Simulation summary

r²SCAN+U+rVV10 gives RbPbCoCl5 (space group C2/c) a Neel temperature of 0.96 K, a mean field temperature of 2.3 K, a Curie Weiss temperature of -3.0 K and a magnon bandwidth of 0.46 meV.

r²SCAN gives CrCoRh6 (space group P4/mmm) a net magnetic moment of 0.0 μB/atom.

r²SCAN predicts that Ca4AgZn3 (space group R-3m) has a colour CIELAB (L*) of 74, a colour CIELAB (a*) of 2, a colour CIELAB (b*) of -2 and a colour CIELAB (C*) of 3.

r²SCAN predicts that RuCuZn (space group P4/nmm) has a reflectance (450 nm) of 62 %, a reflectance (550 nm) of 65 %, a reflectance (633 nm) of 66 % and a reflectance (650 nm) of 66 %.

r²SCAN+U+rVV10 predicts that (NH4)2Cu2P6O18·8H2O (space group P-1) has a computed least direct gap of 2.84 eV.

r²SCAN gives KLi2AsO4 (space group I-42m) an energy above hull of 40 meV/atom, a cohesive energy of 4.26 eV/atom and a density of 3.22 g/cm³.

r²SCAN+SOC gives C16H20CuN4O6 (space group P-1) an orbital moments (spins along [0.76 1 −0.32], Cu) of 0.019 μB and an orbital moments (spins along [1 −0.28 −0.47], Cu) of 0.023 μB.

HSE06 gives NaV2O4 (space group Pmmn) a computed least direct gap of 1.46 eV.

r²SCAN gives BaMg6Sn6 (space group Immm) a wavelength (dip in reflectance) of 400 nm and a reflectance (dip in reflectance) of 64 %.

GW (G0W0 from r²SCAN) predicts that AlPSe4 (space group P-42c) has a computed band gap of 3.0 eV.

r²SCAN predicts that Mg2RhGe2 (space group P4/mbm) has a formation energy of -0.4 eV/atom.

r²SCAN+U predicts that BaV10O15 (space group Cmce) has a bulk over shear modulus of 1.91, a longitudinal sound speed of 7.52 km/s, a transverse sound speed of 4.17 km/s, a mean sound speed of 4.65 km/s, a Debye temperature of 626 K and a minimum lattice thermal conductivity of 1.8 W/(m K).

r²SCAN predicts that Mg6MnSe8 (space group Fm-3m) has an energy above hull of 29 meV/atom, a cohesive energy of 3.53 eV/atom and a density of 4.32 g/cm³.

r²SCAN+U gives Sr2FeSnO6 (space group P4/mmm) a width of hyperbolic range of 0.71 eV and a mean interband ε2 from 800 to 2500 nm of 1.4.

r²SCAN+rVV10 predicts that HfGeS4 (space group Cmc21) has a mean Bader charge (Hf) of 2.10 e, a mean Bader charge (Ge) of 0.81 e and a mean Bader charge (S) of -0.73 e.

r²SCAN+SOC gives K3Na3CdBr8 (space group R-3m) a valence spin splitting of 0.00 meV, a valence spin splitting coefficient α of 0.00 eV Å, a conduction spin splitting of 0.00 meV and a conduction spin splitting coefficient α of 0.00 eV Å.